First-principles data

| Compound | Space group | Theory | Net moment [μB/atom] |
|---|---|---|---|
| Re2Pt2Se5Te3 | P3m1 | LDA | 0.17 |